ordered Sc2MnFeSi1.5Ge0.5 (Pm), m/n superlattice, m = 2, n = 2; DFT-r2SCAN; average distance from Mn to its 4 nearest neighbors 2.517 angstrom; average distance from Fe to its 4 nearest neighbors 2.514 angstrom